First-principles data

GaFeTi (space group No. 107), on the lattice of VFeGa; PBEsol; elastic Debye temperature θD 442.1 K
Sc3O (space group No. 167); PBEsol; volume per atom 17.2 A^3/atom